Calculated properties

the reaction AlH2(acac)* → AlH(acac)* + H* on Al-terminated NiAl(100), acac: acetylacetonate | rev-vdW-DF2 | Al–H distance in the transition state, breaking bond 3.55 Å | modulus of the imaginary harmonic frequency of the transition structure on a rigid slab 338 cm⁻¹ | net QTAIM charge on the adsorbate in the transition state -2.42 e | ΔE$_{ZPE}$‡ for the forward reaction -0.05 eV